Computed values

Task: estimate the HSE06 result for C13H18N2O6 in P-1.
Answer: calculated band gap Eg 4.05 eV

Task: estimate the r2SCAN result for IrNiFe2 in I4/mmm.
Answer: formation energy from the elements -0.11 eV per atom